Computed values

gas-phase reaction HfEtCl3 → HfHCl3 + C2H4; transition-state theory on CCSD(T)//PBE0-D3(BJ) (remark: not checked against measurements; the saddle lies below the separated products); log10 of the high-pressure rate constant in s⁻¹ (200 °C): -2.3; log10 of the high-pressure rate constant in s⁻¹ (300 °C): 0.3; log10 of the high-pressure rate constant in s⁻¹ (400 °C): 2.2
gas-phase reaction Al(tBu)Cl2 → AlHCl2 + Me2C=CH2; transition-state theory on r2SCAN-D4//PBE0-D3(BJ) (remark: not checked against measurements); log10 of the high-pressure rate constant in s⁻¹ (200 °C): -2.8; log10 of the high-pressure rate constant in s⁻¹ (300 °C): -0.2; log10 of the high-pressure rate constant in s⁻¹ (400 °C): 1.7
gas-phase reaction In(OiPr) → InH + Me2CO; transition-state theory on CCSD(T)//ωB97M-V (remark: not checked against measurements; the saddle lies below the separated products); log10 of the high-pressure rate constant in s⁻¹ (200 °C): -1.3; log10 of the high-pressure rate constant in s⁻¹ (300 °C): 1.2; log10 of the high-pressure rate constant in s⁻¹ (400 °C): 3.0
gas-phase reaction P(OiPr)3 → PH(OiPr)2 + Me2CO; transition-state theory on PBE0-D3(BJ) (remark: not checked against measurements); log10 of the high-pressure rate constant in s⁻¹ (200 °C): -13.9; log10 of the high-pressure rate constant in s⁻¹ (300 °C): -9.1; log10 of the high-pressure rate constant in s⁻¹ (400 °C): -5.8
gas-phase reaction SeHPh → Se + C6H6; transition-state theory on r2SCAN-D4//PBE0-D3(BJ) (remark: not checked against measurements; the program warned about an electronic state; the products need a change of spin); log10 of the high-pressure rate constant in s⁻¹ (200 °C): -8.4; log10 of the high-pressure rate constant in s⁻¹ (300 °C): -4.7; log10 of the high-pressure rate constant in s⁻¹ (400 °C): -2.1
gas-phase reaction NbH(OEt)4 → Nb(OEt)3 + EtOH; transition-state theory on ωB97M-V//PBE0-D3(BJ) (remark: not checked against measurements; the saddle lies below the separated products); log10 of the high-pressure rate constant in s⁻¹ (200 °C): -8.4; log10 of the high-pressure rate constant in s⁻¹ (300 °C): -4.6; log10 of the high-pressure rate constant in s⁻¹ (400 °C): -1.9
gas-phase reaction InMe2(NiPr2) → InMe2(NHiPr) + propene; transition-state theory on CCSD(T)//PBE0-D3(BJ) (remark: not checked against measurements); log10 of the high-pressure rate constant in s⁻¹ (200 °C): -16.9; log10 of the high-pressure rate constant in s⁻¹ (300 °C): -11.6; log10 of the high-pressure rate constant in s⁻¹ (400 °C): -7.8
gas-phase reaction InMe2(tBu) → InHMe2 + Me2C=CH2; transition-state theory on r2SCAN-D4//PBE0-D3(BJ) (remark: not checked against measurements); log10 of the high-pressure rate constant in s⁻¹ (200 °C): -3.5; log10 of the high-pressure rate constant in s⁻¹ (300 °C): -0.7; log10 of the high-pressure rate constant in s⁻¹ (400 °C): 1.2
gas-phase reaction P(NiPr2)3 → P(NHiPr)(NiPr2)2 + propene; transition-state theory on ωB97M(2)//PBE0-D3(BJ) (remark: not checked against measurements); log10 of the high-pressure rate constant in s⁻¹ (200 °C): -16.5; log10 of the high-pressure rate constant in s⁻¹ (300 °C): -11.3; log10 of the high-pressure rate constant in s⁻¹ (400 °C): -7.5
gas-phase reaction Ti(C5Me5)(OiPr)3 → Ti(C5Me5)H(OiPr)2 + Me2CO; transition-state theory on ωB97M-V//PBE0-D3(BJ) (remark: not checked against measurements); log10 of the high-pressure rate constant in s⁻¹ (200 °C): -10.6; log10 of the high-pressure rate constant in s⁻¹ (300 °C): -6.4; log10 of the high-pressure rate constant in s⁻¹ (400 °C): -3.4
gas-phase reaction Zr(NHMe)(OMe)3 → ZrH(OMe)3 + HN=CH2; transition-state theory on ωB97M(2)//PBE0-D3(BJ) (remark: not checked against measurements; the saddle lies below the separated products); log10 of the high-pressure rate constant in s⁻¹ (200 °C): -7.0; log10 of the high-pressure rate constant in s⁻¹ (300 °C): -3.5; log10 of the high-pressure rate constant in s⁻¹ (400 °C): -1.1
gas-phase reaction Zr(NiPr2)(OMe)3 → Zr(NHiPr)(OMe)3 + propene; transition-state theory on ωB97M-V//PBE0-D3(BJ) (remark: not checked against measurements); log10 of the high-pressure rate constant in s⁻¹ (200 °C): -17.8; log10 of the high-pressure rate constant in s⁻¹ (300 °C): -12.4; log10 of the high-pressure rate constant in s⁻¹ (400 °C): -8.7
the gas-phase reaction B(NHMe)3 → BH(NHMe)2 + HN=CH2; transition-state theory on ωB97M-V//PBE0-D3(BJ) (remark: not checked against measurements); log10 of the high-pressure rate constant in s⁻¹ (200 °C): -22.7; log10 of the high-pressure rate constant in s⁻¹ (300 °C): -16.5; log10 of the high-pressure rate constant in s⁻¹ (400 °C): -12.2
gas-phase reaction SeHF → Se + HF; transition-state theory on PBE0-D3(BJ) (remark: not checked against measurements; the products need a change of spin); log10 of the high-pressure rate constant in s⁻¹ (200 °C): -8.7; log10 of the high-pressure rate constant in s⁻¹ (300 °C): -4.8; log10 of the high-pressure rate constant in s⁻¹ (400 °C): -2.1
the gas-phase reaction PH2(iBu) → PH3 + Me2C=CH2; transition-state theory on CCSD(T)//PBE0-D3(BJ) (remark: not checked against measurements); log10 of the high-pressure rate constant in s⁻¹ (200 °C): -18.2; log10 of the high-pressure rate constant in s⁻¹ (300 °C): -12.6; log10 of the high-pressure rate constant in s⁻¹ (400 °C): -8.7
gas-phase reaction Mg(NEtMe)2 → MgH(NEtMe) + MeN=CHMe; transition-state theory on ωB97M(2)//PBE0-D3(BJ) (remark: not checked against measurements); log10 of the high-pressure rate constant in s⁻¹ (200 °C): -0.4; log10 of the high-pressure rate constant in s⁻¹ (300 °C): 2.1; log10 of the high-pressure rate constant in s⁻¹ (400 °C): 3.8
the gas-phase reaction MgEt2 → MgHEt + C2H4; transition-state theory on ωB97M(2)//PBE0-D3(BJ) (remark: not checked against measurements); log10 of the high-pressure rate constant in s⁻¹ (200 °C): -3.3; log10 of the high-pressure rate constant in s⁻¹ (300 °C): -0.5; log10 of the high-pressure rate constant in s⁻¹ (400 °C): 1.5
gas-phase reaction TaCl4(O2CH) → TaHCl4 + CO2; transition-state theory on CCSD(T)//PBE0-D3(BJ) (remark: not checked against measurements); log10 of the high-pressure rate constant in s⁻¹ (200 °C): -3.5; log10 of the high-pressure rate constant in s⁻¹ (300 °C): -0.5; log10 of the high-pressure rate constant in s⁻¹ (400 °C): 1.6
gas-phase reaction AlMe2(OEt) → AlHMe2 + MeCHO; transition-state theory on r2SCAN-D4//PBE0-D3(BJ) (remark: not checked against measurements; the saddle lies below the separated products); log10 of the high-pressure rate constant in s⁻¹ (200 °C): -4.4; log10 of the high-pressure rate constant in s⁻¹ (300 °C): -0.5; log10 of the high-pressure rate constant in s⁻¹ (400 °C): 1.5
the gas-phase reaction Nb(NMe2)5 → NbH(NMe2)4 + MeN=CH2; transition-state theory on ωB97M-V//PBE0-D3(BJ) (remark: not checked against measurements; the saddle lies below the separated products); log10 of the high-pressure rate constant in s⁻¹ (200 °C): -3.1; log10 of the high-pressure rate constant in s⁻¹ (300 °C): -0.2; log10 of the high-pressure rate constant in s⁻¹ (400 °C): 1.8
gas-phase reaction La(iBu)3 → LaH(iBu)2 + Me2C=CH2; transition-state theory on r2SCAN-D4//PBE0-D3(BJ) (remark: not checked against measurements; the saddle lies below the separated products); log10 of the high-pressure rate constant in s⁻¹ (200 °C): 5.9; log10 of the high-pressure rate constant in s⁻¹ (300 °C): 7.3; log10 of the high-pressure rate constant in s⁻¹ (400 °C): 8.3
the gas-phase reaction AsH2(iBu) → AsH3 + Me2C=CH2; transition-state theory on CCSD(T)//PBE0-D3(BJ) (remark: not checked against measurements); log10 of the high-pressure rate constant in s⁻¹ (200 °C): -14.9; log10 of the high-pressure rate constant in s⁻¹ (300 °C): -9.9; log10 of the high-pressure rate constant in s⁻¹ (400 °C): -6.4
the gas-phase reaction Ge(vinyl)Cl3 → GeHCl3 + C2H2; transition-state theory on PBE0-D3(BJ) (remark: not checked against measurements); log10 of the high-pressure rate constant in s⁻¹ (200 °C): -30.9; log10 of the high-pressure rate constant in s⁻¹ (300 °C): -23.2; log10 of the high-pressure rate constant in s⁻¹ (400 °C): -17.7
gas-phase reaction AsH2(nPr) → AsH3 + propene; transition-state theory on ωB97M(2)//PBE0-D3(BJ) (remark: not checked against measurements); log10 of the high-pressure rate constant in s⁻¹ (200 °C): -17.0; log10 of the high-pressure rate constant in s⁻¹ (300 °C): -11.6; log10 of the high-pressure rate constant in s⁻¹ (400 °C): -7.8
gas-phase reaction SiF3(NEt2) → SiHF3 + EtN=CHMe; transition-state theory on ωB97M(2)//PBE0-D3(BJ) (remark: not checked against measurements); log10 of the high-pressure rate constant in s⁻¹ (200 °C): -20.4; log10 of the high-pressure rate constant in s⁻¹ (300 °C): -14.6; log10 of the high-pressure rate constant in s⁻¹ (400 °C): -10.5
gas-phase reaction GaH2(NEt2) → GaH + HNEt2; transition-state theory on PBE0-D3(BJ) (remark: not checked against measurements); log10 of the high-pressure rate constant in s⁻¹ (200 °C): -12.4; log10 of the high-pressure rate constant in s⁻¹ (300 °C): -7.9; log10 of the high-pressure rate constant in s⁻¹ (400 °C): -4.7
the gas-phase reaction SiH3(vinyl) → SiH4 + C2H2; transition-state theory on ωB97M-V//PBE0-D3(BJ) (remark: not checked against measurements); log10 of the high-pressure rate constant in s⁻¹ (200 °C): -29.0; log10 of the high-pressure rate constant in s⁻¹ (300 °C): -21.5; log10 of the high-pressure rate constant in s⁻¹ (400 °C): -16.2
gas-phase reaction W(NEt2)5 → WH(NEt2)4 + EtN=CHMe; transition-state theory on ωB97M-V//PBE0-D3(BJ) (remark: not checked against measurements); log10 of the high-pressure rate constant in s⁻¹ (200 °C): -4.0; log10 of the high-pressure rate constant in s⁻¹ (300 °C): -0.9; log10 of the high-pressure rate constant in s⁻¹ (400 °C): 1.2
gas-phase reaction Zr(iPr)Cl3 → ZrHCl3 + propene; transition-state theory on ωB97M(2)//PBE0-D3(BJ) (remark: not checked against measurements; the saddle lies below the separated products); log10 of the high-pressure rate constant in s⁻¹ (200 °C): -0.7; log10 of the high-pressure rate constant in s⁻¹ (300 °C): 1.7; log10 of the high-pressure rate constant in s⁻¹ (400 °C): 3.4
gas-phase reaction AlMe2(NEtMe) → AlMe2(NHMe) + C2H4; transition-state theory on CCSD(T)//ωB97M-V (remark: not checked against measurements); log10 of the high-pressure rate constant in s⁻¹ (200 °C): -19.3; log10 of the high-pressure rate constant in s⁻¹ (300 °C): -13.5; log10 of the high-pressure rate constant in s⁻¹ (400 °C): -9.4
gas-phase reaction GaCl2(NHMe) → GaHCl2 + HN=CH2; transition-state theory on r2SCAN-D4//PBE0-D3(BJ) (remark: not checked against measurements); log10 of the high-pressure rate constant in s⁻¹ (200 °C): -6.4; log10 of the high-pressure rate constant in s⁻¹ (300 °C): -3.0; log10 of the high-pressure rate constant in s⁻¹ (400 °C): -0.6
gas-phase reaction InEt3 → InHEt2 + C2H4; transition-state theory on PBE0-D3(BJ) (remark: not checked against measurements); log10 of the high-pressure rate constant in s⁻¹ (200 °C): -3.4; log10 of the high-pressure rate constant in s⁻¹ (300 °C): -0.6; log10 of the high-pressure rate constant in s⁻¹ (400 °C): 1.4